DFT results

## Ni₂Si (space group #139), fixed Pt₂Si cell
GGA-PBEsol results
mean distance to the closest neighbouring atom: 2.464 Å
average distance from the Ni site to its 10 nearest neighbors: 2.691 Å

## Na2GaAlO4 (space group C2/m)
GGA-PBEsol results
CBM effective mass: 0.34 m_e

## SnS₂ (space group #227)
HSE06@PBE results
computed minimum direct band gap: 2.095 eV
measured: SnS2 (CdI2 type (C6), P-3m1): smallest direct gap = 2.88 eV (direct transition, optical absorption)

## PbSiGe₂ (space group #46), ordered Ima2 structure
GGA-PBEsol results
formation energy from the elements: 0.23 eV/atom

## Al₆CuNi₃Co₂ (space group #8), -4.5% uniaxial deformation along [001]
GGA-PBE results
unit-cell parameter a: 11.94 Å
cell parameter along the b axis: 4.176 Å
c: 6.757 Å
calculated density: 6.034 g/cm^3
mean distance to the closest neighbouring atom: 2.418 Å
distance from copper to the closest atom in its first coordination shell: 2.442 Å

## Mg₂CaSb₂ (space group #164), +2.4% uniaxial deformation along [1-100]
PBE0@PBE results
computed minimum direct band gap: 2.398 eV

## OsGe (space group #198), (111) plane strained biaxially by +1.6%
GGA-PBEsol results
remark: without LO-TO splitting
highest optical phonon frequency at Γ: 312 1/cm

## Al₂NP (space group #115)
GGA-PBEsol results
volume per atom: 14.8 Å^3/atom